rhombohedral ordered SnTe0.875S0.125 in R3m, rhombohedral / r²SCAN+rVV10 (remark: without scattering by electrons; metallic, and in good metals electrons carry most of the heat; the lattice part leaves out scattering by electrons, so may be too high) / phononic thermal conductivity κ_ph parallel to the crystallographic a axis at room temperature from the BTE at the r2SCAN level 1.42 W/m·K / b-axis lattice thermal conductivity at room temperature from the Boltzmann transport equation with r2SCAN 1.42 W/m·K / κ_L along c at room temperature (r2SCAN-BTE) 1.46 W/m·K / mean κ_lat at room temperature with no phonon–isotope scattering (r2SCAN phonon BTE) 1.44 W/m·K / r2SCAN Boltzmann-transport lattice thermal conductivity κ_l along the best-conducting direction at room temperature 1.46 W/m·K
orthorhombic Sc2SeO6 in P212121, orthorhombic / r2SCAN / phononic thermal conductivity κ_ph parallel to the crystallographic a axis at room temperature from the BTE at the r2SCAN level 5.44 W/m·K / b-axis lattice thermal conductivity at room temperature from the Boltzmann transport equation with r2SCAN 4.14 W/m·K / κ_L along c at room temperature (r2SCAN-BTE) 4.19 W/m·K / thermal-conductivity-weighted median phonon mean free path at room temperature from r2SCAN BTE calculations 26.6 nm / mean κ_lat at room temperature with no phonon–isotope scattering (r2SCAN phonon BTE) 4.63 W/m·K / relative weight of four-phonon processes in the scattering of heat-conducting phonons at room temperature (r2SCAN Boltzmann transport) 3.1 %
monoclinic Cu2TiSe3 in C2/m, monoclinic / r2SCAN / phononic thermal conductivity κ_ph parallel to the crystallographic a axis at room temperature from the BTE at the r2SCAN level 2.11 W/m·K / b-axis lattice thermal conductivity at room temperature from the Boltzmann transport equation with r2SCAN 2.87 W/m·K / κ_L along c at room temperature (r2SCAN-BTE) 1.74 W/m·K / thermal-conductivity-weighted median phonon mean free path at room temperature from r2SCAN BTE calculations 51.1 nm / mean κ_lat at room temperature with no phonon–isotope scattering (r2SCAN phonon BTE) 2.28 W/m·K / relative weight of four-phonon processes in the scattering of heat-conducting phonons at room temperature (r2SCAN Boltzmann transport) 8.7 %
trigonal TlBaIO6 in P312, trigonal / r2SCAN / phononic thermal conductivity κ_ph parallel to the crystallographic a axis at room temperature from the BTE at the r2SCAN level 2.32 W/m·K / b-axis lattice thermal conductivity at room temperature from the Boltzmann transport equation with r2SCAN 2.32 W/m·K / κ_L along c at room temperature (r2SCAN-BTE) 1.83 W/m·K / thermal-conductivity-weighted median phonon mean free path at room temperature from r2SCAN BTE calculations 24.2 nm / mean κ_lat at room temperature with no phonon–isotope scattering (r2SCAN phonon BTE) 2.16 W/m·K / relative weight of four-phonon processes in the scattering of heat-conducting phonons at room temperature (r2SCAN Boltzmann transport) 10.1 %
pseudowollastonite-type SrSiO3 / r2SCAN / phononic thermal conductivity κ_ph parallel to the crystallographic a axis at room temperature from the BTE at the r2SCAN level 2.65 W/m·K / b-axis lattice thermal conductivity at room temperature from the Boltzmann transport equation with r2SCAN 2.64 W/m·K / κ_L along c at room temperature (r2SCAN-BTE) 3.40 W/m·K / thermal-conductivity-weighted median phonon mean free path at room temperature from r2SCAN BTE calculations 31.8 nm / mean κ_lat at room temperature with no phonon–isotope scattering (r2SCAN phonon BTE) 2.99 W/m·K / relative weight of four-phonon processes in the scattering of heat-conducting phonons at room temperature (r2SCAN Boltzmann transport) 8.0 %
hexagonal BaYSi4N7 in P63mc, hexagonal / r2SCAN / phononic thermal conductivity κ_ph parallel to the crystallographic a axis at room temperature from the BTE at the r2SCAN level 9.92 W/m·K / b-axis lattice thermal conductivity at room temperature from the Boltzmann transport equation with r2SCAN 9.92 W/m·K / κ_L along c at room temperature (r2SCAN-BTE) 11.58 W/m·K / thermal-conductivity-weighted median phonon mean free path at room temperature from r2SCAN BTE calculations 115.2 nm / mean κ_lat at room temperature with no phonon–isotope scattering (r2SCAN phonon BTE) 10.57 W/m·K / relative weight of four-phonon processes in the scattering of heat-conducting phonons at room temperature (r2SCAN Boltzmann transport) 4.0 %
orthorhombic Mg2SnGeN4 in Pmn21, orthorhombic / r2SCAN / phononic thermal conductivity κ_ph parallel to the crystallographic a axis at room temperature from the BTE at the r2SCAN level 58.89 W/m·K / b-axis lattice thermal conductivity at room temperature from the Boltzmann transport equation with r2SCAN 42.19 W/m·K / κ_L along c at room temperature (r2SCAN-BTE) 54.83 W/m·K / thermal-conductivity-weighted median phonon mean free path at room temperature from r2SCAN BTE calculations 389.5 nm / mean κ_lat at room temperature with no phonon–isotope scattering (r2SCAN phonon BTE) 57.39 W/m·K / relative weight of four-phonon processes in the scattering of heat-conducting phonons at room temperature (r2SCAN Boltzmann transport) 2.3 %
orthorhombic Sc3AuN in Imma, orthorhombic / r2SCAN (remark: without scattering by electrons; metallic, and in good metals electrons carry most of the heat; the lattice part leaves out scattering by electrons, so may be too high) / phononic thermal conductivity κ_ph parallel to the crystallographic a axis at room temperature from the BTE at the r2SCAN level 5.22 W/m·K / b-axis lattice thermal conductivity at room temperature from the Boltzmann transport equation with r2SCAN 4.78 W/m·K / κ_L along c at room temperature (r2SCAN-BTE) 5.25 W/m·K / mean κ_lat at room temperature with no phonon–isotope scattering (r2SCAN phonon BTE) 5.09 W/m·K / r2SCAN Boltzmann-transport lattice thermal conductivity κ_l along the best-conducting direction at room temperature 5.25 W/m·K
orthorhombic BaCaSn in Pnma, orthorhombic / r2SCAN / phononic thermal conductivity κ_ph parallel to the crystallographic a axis at room temperature from the BTE at the r2SCAN level 1.50 W/m·K / b-axis lattice thermal conductivity at room temperature from the Boltzmann transport equation with r2SCAN 1.78 W/m·K / κ_L along c at room temperature (r2SCAN-BTE) 1.50 W/m·K / thermal-conductivity-weighted median phonon mean free path at room temperature from r2SCAN BTE calculations 26.1 nm / mean κ_lat at room temperature with no phonon–isotope scattering (r2SCAN phonon BTE) 1.61 W/m·K / relative weight of four-phonon processes in the scattering of heat-conducting phonons at room temperature (r2SCAN Boltzmann transport) 11.0 %
CaMgGe2O6 in C2/c / r2SCAN / phononic thermal conductivity κ_ph parallel to the crystallographic a axis at room temperature from the BTE at the r2SCAN level 5.34 W/m·K / b-axis lattice thermal conductivity at room temperature from the Boltzmann transport equation with r2SCAN 4.43 W/m·K / κ_L along c at room temperature (r2SCAN-BTE) 7.20 W/m·K / thermal-conductivity-weighted median phonon mean free path at room temperature from r2SCAN BTE calculations 26.9 nm / mean κ_lat at room temperature with no phonon–isotope scattering (r2SCAN phonon BTE) 5.80 W/m·K / relative weight of four-phonon processes in the scattering of heat-conducting phonons at room temperature (r2SCAN Boltzmann transport) 6.2 %
orthorhombic Dy2HfS5 in Pnma, orthorhombic / r2SCAN / phononic thermal conductivity κ_ph parallel to the crystallographic a axis at room temperature from the BTE at the r2SCAN level 2.61 W/m·K / b-axis lattice thermal conductivity at room temperature from the Boltzmann transport equation with r2SCAN 3.55 W/m·K / κ_L along c at room temperature (r2SCAN-BTE) 3.41 W/m·K / thermal-conductivity-weighted median phonon mean free path at room temperature from r2SCAN BTE calculations 43.8 nm / mean κ_lat at room temperature with no phonon–isotope scattering (r2SCAN phonon BTE) 3.21 W/m·K / relative weight of four-phonon processes in the scattering of heat-conducting phonons at room temperature (r2SCAN Boltzmann transport) 3.4 %
Mg2GeSiN4 in Pmn21 / r2SCAN / phononic thermal conductivity κ_ph parallel to the crystallographic a axis at room temperature from the BTE at the r2SCAN level 74.91 W/m·K / b-axis lattice thermal conductivity at room temperature from the Boltzmann transport equation with r2SCAN 44.97 W/m·K / κ_L along c at room temperature (r2SCAN-BTE) 70.40 W/m·K / thermal-conductivity-weighted median phonon mean free path at room temperature from r2SCAN BTE calculations 250.1 nm / mean κ_lat at room temperature with no phonon–isotope scattering (r2SCAN phonon BTE) 68.76 W/m·K / relative weight of four-phonon processes in the scattering of heat-conducting phonons at room temperature (r2SCAN Boltzmann transport) 1.7 %